Calculated properties

Calculations on Tl2Mn3F8 (space group C2/m) with r2SCAN+U yield a spin splitting between the valence band edges of 1.63 eV and an opposite-spin conduction band edge above the CBM of 0.15 eV. Calculations on RbSrTiCl6 (space group Cc) with r2SCAN+U+rVV10 yield a spin splitting between the valence band edges of 1.78 eV and an opposite-spin conduction band edge above the CBM of 0.63 eV. Calculations on La3Gd5O12 (space group I212121) with r2SCAN meta-GGA yield a spin splitting between the valence band edges of 0.06 eV and an opposite-spin conduction band edge above the CBM of 0.04 eV. Calculations on K2NaPuBr6 (space group P21/c) with r2SCAN+U yield a spin splitting between the valence band edges of 1.14 eV and an opposite-spin conduction band edge above the CBM of 1.71 eV. Calculations on SrIn2NpF8 (space group Pmmm) with r2SCAN+U yield a spin splitting between the valence band edges of 0.10 eV and an opposite-spin conduction band edge above the CBM of 0.91 eV. Calculations on C4H16Br3CeO4 (space group P-1) with r2SCAN+rVV10 yield a spin splitting between the valence band edges of 2.03 eV and an opposite-spin conduction band edge above the CBM of 0.88 eV. Calculations on K3GdP2S8 (space group P21) with r2SCAN+rVV10 yield a spin splitting between the valence band edges of 0.04 eV and an opposite-spin conduction band edge above the CBM of 0.13 eV. Calculations on Ca2VF8 (space group C2/m) with r2SCAN+U yield a spin splitting between the valence band edges of 1.51 eV and an opposite-spin conduction band edge above the CBM of 0.74 eV.